DFT results

compound	symmetry	system	functional	remark	result
V6HfP4	P-6m2	-	DFT (PBEsol)	-	formation energy -0.93 eV per atom
BiNiPd6	P4/mmm	+2% uniaxial deformation along [001], cell otherwise fixed	hybrid DFT (HSE06)	-	density of states within about 0.2 eV of the Fermi level 0.418 states/eV per atom; spin polarisation near the Fermi level -33.96 %; largest spin moment on one atom 1.554 μB
SnPb5S5Te	P3m1	-	rev-vdW-DF2	-	formation energy -0.53 eV per atom
Hg2Ag4Si2SeSTe6	P1	-	MACE-MPA-0 (machine-learned potential)	-	bulk modulus 34 GPa
Be2Hg2MgTe5	R3m	pressure: 4 GPa	DFT (PBEsol)	-	hole mass (harmonic mean over directions) 0.270 m_e
Mo4CrMn3	P4/mmm	+3% biaxial strain in the (001) plane, other dimensions held	DFT (PBEsol)	-	density of states within about 0.2 eV of the Fermi level 1.315 states/eV per atom; spin polarisation near the Fermi level 47.49 %; largest spin moment on one atom 1.136 μB; energy relative to the unstrained cell 36.94 meV/atom; mean in-plane stress, positive in tension 13.33 GPa
InAlGa2Mn2	Pmm2	Pmm2 configuration, 0% heteroatomic pairs	hybrid DFT (HSE06)	doubtful: it includes the strain energy of another functional's geometry	energy relative to the Amm2 order 2.902 meV/atom
Ni3Pd	C2/m	FM	DFT-LDA	-	density of states within about 0.2 eV of the Fermi level 1.723 states/eV per atom; mean Fermi velocity 2.304 10⁵ m/s; spin polarisation near the Fermi level -77.67 %; largest spin moment on one atom 0.665 μB
MoLi2NaF6	R-3	-	DFT (r2SCAN)	doubtful	hole mass (harmonic mean over directions) 8.813 m_e
C4H4O2	P-1	pressure: 1 GPa	rVV10	doubtful	hole mass (harmonic mean over directions) 2.456 m_e
Cu3Ni2Co2	Imm2	pressure: 4 GPa	DFT (PBEsol)	-	density of states within about 0.2 eV of the Fermi level 1.048 states/eV per atom; spin polarisation near the Fermi level -66.39 %; largest spin moment on one atom 1.643 μB
B2 CoAl	Pm-3m	-	DFT (PBEsol)	doubtful: the average over energy may be far from the value at the Fermi level itself, and can even change the other way	density of states within about 0.2 eV of the Fermi level 0.488 states/eV per atom